Simulation summary

NbTa3Zr2N6 (#187) by SevenNet-l3i5 (machine-learned potential) => second-order elastic constant C44 146.8 GPa, Poisson's ratio (Hill) 0.286, longitudinal wave speed cL in a polycrystal 6.609 km/s, transverse wave speed cT in a polycrystalline solid 3.621 km/s, elastic Debye temperature θD 537.2 K
TaN (P63/mmc) by PET-OMat-S (machine-learned potential) => second-order elastic constant C44 188.2 GPa, Poisson's ratio (Hill) 0.284, longitudinal wave speed cL in a polycrystal 6.247 km/s, transverse wave speed cT in a polycrystalline solid 3.434 km/s, elastic Debye temperature θD 516.3 K
NiMnSeTe (#156) by PET-OMat-S (machine-learned potential) => second-order elastic constant C44 19.34 GPa, Poisson's ratio (Hill) 0.392, longitudinal wave speed cL in a polycrystal 3.797 km/s, transverse wave speed cT in a polycrystalline solid 1.602 km/s, elastic Debye temperature θD 202.9 K
TaWCN (P-6) by PET-OMat-S (machine-learned potential) => second-order elastic constant C44 156.8 GPa, Poisson's ratio (Hill) 0.294, longitudinal wave speed cL in a polycrystal 5.985 km/s, transverse wave speed cT in a polycrystalline solid 3.233 km/s, elastic Debye temperature θD 476.4 K
NbBa2AlO6 (#123) by MACE-MPA-0 (machine-learned potential) => second-order elastic constant C44 107.4 GPa
LiYNCl (R3m) by PET-OMat-S+D3(BJ) (machine-learned potential) => second-order elastic constant C44 19.98 GPa
HfSi5N8 (I-4) by GFN1-xTB (tight binding) (remark: doubtful: the cell is unstable against strain in DFT) => second-order elastic constant C44 80.93 GPa
Sn3TiS4Se4 (P-3m1) by PET-OMAD-S+D3(BJ) (machine-learned potential) => second-order elastic constant C44 15.92 GPa, Poisson's ratio (Hill) 0.259
Ga8Se7S (#156) by SevenNet-0+D3(BJ) (machine-learned potential) => second-order elastic constant C44 7.35 GPa
Hf5CB4 (#166) by MACE-MPA-0 (machine-learned potential) => second-order elastic constant C44 141.6 GPa, Poisson's ratio (Hill) 0.280, longitudinal wave speed cL in a polycrystal 5.344 km/s, transverse wave speed cT in a polycrystalline solid 2.955 km/s, elastic Debye temperature θD 407.1 K
ZrCo3P2 (P6/mmm) by PET-OMat-S (machine-learned potential) => second-order elastic constant C44 57.85 GPa, Poisson's ratio (Hill) 0.328, longitudinal wave speed cL in a polycrystal 6.415 km/s, transverse wave speed cT in a polycrystalline solid 3.249 km/s, elastic Debye temperature θD 467.4 K
Nb2TiHf2N5 (#107) by PET-OMAD-S (machine-learned potential) => second-order elastic constant C44 104.0 GPa, Poisson's ratio (Hill) 0.270, longitudinal wave speed cL in a polycrystal 6.787 km/s, transverse wave speed cT in a polycrystalline solid 3.807 km/s, elastic Debye temperature θD 572.6 K